Computed values

r²SCAN ΔSCF on HSE06 geometries run on amorphous Al₂O₃ with an amorphous ZrO₂ overlayer, Zr atom (bonded to 5 O at 2.01 to 2.19 Å and 1 Al at 3.15 Å; 2.1 Å from the defect's centre; 1.0 Å into the amorphous ZrO2 from the interface) at an O vacancy (charge 0; 0.1 Å into the amorphous Al2O3 from the interface) in a stack (remark: atoms' shifts narrowly missed their lab check; one small model of the interface) finished: Zr 3d binding energy shift with respect to the same atom without the defect = -0.61 eV
r²SCAN ΔSCF run on m-O₂Zr, C_O-Ga_Zr complex, charge -3, on the O site with 4 Zr at 2.15 to 2.27 Å, atom: Zr with 6 O at 2.07 to 2.31 Å and 1 C at 2.18 Å, 2.2 Å from the defect (remark: such values missed their lab check, which had only other elements) finished: Zr 3d core-level binding energy shift from the defect-free crystal = -1.63 eV, initial-state component of the zirconium 3d XPS chemical shift, referenced to the defect-free host = -1.27 eV, final-state contribution to the Zr 3d core-level shift relative to the perfect crystal = -0.36 eV
PBEsol ΔSCF on r²SCAN geometries run on ZrSiO4 in I41/amd, N on O's site next to a vacancy of O, charge -1, atom: Zr with 1 N at 2.12 Å and 6 O at 2.16 to 2.31 Å, 2.1 Å from the defect (remark: such values missed their lab check, which had only other elements) finished: Zr 3d core-level binding energy shift from the defect-free crystal = -1.06 eV
PBEsol ΔSCF on r²SCAN geometries run on m-HfO₂, Al_Hf-Zr_Hf complex, charge -1, atom: Zr with 7 O at 2.04 to 2.33 Å, part of the defect (remark: such values missed their lab check, which had only other elements) finished: Zr 3d XPS chemical shift vs. Zr on the Hf site (q = 0) = -0.09 eV
r²SCAN ΔSCF on HSE06 geometries run on Hf₀.₅Zr₀.₅O₂ (orthorhombic, (100) orientation) on SiO₂ (amorphous), Zr atom (bonded to 6 O at 2.06 to 2.21 Å and 1 F at 2.07 Å; bonded to the added F; 1.6 Å into the orthorhombic Hf0.5Zr0.5O2 from the interface) at an O vacancy with added F (charge +1; 0.7 Å into the orthorhombic Hf0.5Zr0.5O2 from the interface) in a stack (remark: atoms' shifts narrowly missed their lab check; one small model of the interface; the alloy is an ordered stand-in) finished: Zr 3d binding energy shift with respect to the same atom without the defect = 0.79 eV